Calculated properties

Crystal  System  Method  Remark  Result
H/Si(100)-(2×1) with H-Si-Si-H dimers  etch step H2O2(g) → H2O (near the surface, with no covalent bond to it) + O (on the site's neighbour Si and the site's own Si), with the surface's Si-Si (the named bond) parted (the first reaction of H2O2 near the Si-Si back bond of (*Si)2(*SiH)Si(OH)), in-plane cell area of 1.18 nm²  r2SCAN+rVV10  its k-points omit Γ, so the gap may be too wide  highest occupied level of the slab (before the step, relative to vacuum) -5.13 eV; lowest unoccupied level of the slab (before the step, relative to vacuum) -3.48 eV
a-Si3N4 (NH2 areal density = 4.3 nm⁻², NH areal density = 4.3 nm⁻²)  etch step (*N)2(*NH)Si(NH2) + HF(g) + H2O(g) → (*N)2(*NH)SiF + H2O(g) + NH3(g) (HF replacing NH2, with H2O as the proton's relay), Si site, reactant r(Si-N) = 1.71, 1.71, 1.81, 1.85 Å, rupture of the 1.71 Å bond, A_cell = 1.16 nm²  r2SCAN+rVV10  one patch of a glass that a learned potential made; one site of one small amorphous model; the surface is metastable, as it has a lower form  highest occupied level of the slab (before the step, relative to vacuum) -4.52 eV; lowest unoccupied level of the slab (before the step, relative to vacuum) -0.78 eV
α-cristobalite SiO2(101) surface with a coverage of 4.9 F/nm²  etch step (*O)2SiF2 + CF3(g) → (*O)SiF2(CF3) + *O• (CF3• breaking the Si-O back bond, from the Si side; once the site has reacted with 1 HF), in-plane cell area of 1.63 nm²  r2SCAN+rVV10  -  highest occupied level of the slab (before the step, relative to vacuum) -9.26 eV; lowest unoccupied level of the slab (before the step, relative to vacuum) -2.27 eV; change in the cell's outward dipole (at the transition state, from the surface before the step) -0.32 e Å
hydrogen-terminated germanium (111) with one Ge-H bond per top-layer atom  etch step (*Ge)2Ge(OH)2 + HF(g) → (*Ge)GeF(OH)2 + *GeH (HF breaking the Ge-Ge back bond; once the site has reacted with 1 H2O), in-plane cell area of 1.25 nm²  r2SCAN+rVV10  its k-points omit Γ, so the gap may be too wide  highest occupied level of the slab (before the step, relative to vacuum) -4.83 eV; lowest unoccupied level of the slab (before the step, relative to vacuum) -3.28 eV
Si0.5Ge0.5(100)-(2×1):H (one H per dimer atom)  etch step (*GeH)(*Si)2SiH + H2O2(g) → (*Si)2SiH(OH) + *GeH(OH) (H2O2 breaking the Si-Ge dimer bond), Si site, nearest neighbors before the step: H 1.49 Å, Si 2.35 Å, Si 2.36 Å, Ge 2.46 Å, bond broken: 2.46 Å, cell area: 1.22 nm²  r2SCAN+rVV10  its k-points omit Γ, so the gap may be too wide; one random arrangement of the alloy  highest occupied level of the slab (before the step, relative to vacuum) -5.06 eV; lowest unoccupied level of the slab (before the step, relative to vacuum) -3.38 eV; highest occupied level of the slab (after the step, with any gaseous product gone, relative to vacuum) -5.06 eV; lowest unoccupied level of the slab (after the step, with any gaseous product gone, relative to vacuum) -3.35 eV
α-Al2O3(0001) bearing 15.3 bridging OH per nm² (hydroxylated)  reaction O-H* + GeMe4 → O-GeMe3* + CH4 (first ligand exchange), simulation cell of area 1.37 nm²  r2SCAN+rVV10  -  highest occupied level of the slab (before the step, relative to vacuum) -5.57 eV; lowest unoccupied level of the slab (before the step, relative to vacuum) -0.60 eV; change in the cell's outward dipole (at the transition state, from the surface before the step) -0.41 e Å